First-principles data

formula & space group & system & theory & remark & result & expt. \\
\hline
rutile germanium dioxide & - & (100) face, 11.2 Å thin film & PBEsol+D3(BJ) & doubtful: it includes the strain energy of another functional's geometry & E_surf 1.44 J/m^2 & - \\
Ge1 O4 Si1 & C222_1, No. 20 & oxygen-site nitrogen (NO) (site 2 of 2), sublattice concentration 1/16 & RPBE & doubtful: it includes the strain energy of another functional's geometry & substitution energy 4.79 eV & - \\
As1 Ba1 Br1 & Cc, No. 9 & (010) face, 4.9 Å thin film & GGA-PBEsol & doubtful: the cells may differ in a second way, such as a distortion that only some of them made, so their differences needn't come from the stated change & E_surf -0.13 J/m^2 & - \\
zinc-blende gallium phosphide & F-43m, No. 216 & (110) face, 11.7 Å thin film & r²SCAN & doubtful: it includes the strain energy of another functional's geometry & E_surf 0.90 J/m^2 & surface energy = 1.9 J/m² (zinc-blende, (110) face) \\